DFT results

formula, case, method, Hirshfeld spin population on the allyl ligand, Hirshfeld spin population on the I atom, lowest Hirshfeld spin population on one carbonyl ligand, highest Hirshfeld spin population on one carbonyl ligand
gaseous Ru(allyl)I(CO)2⁺, "doublet, cation of: (allyl)dicarbonyliodoruthenium", ωB97X-D3(BJ), 0.07, 0.61, -0.01, 0.03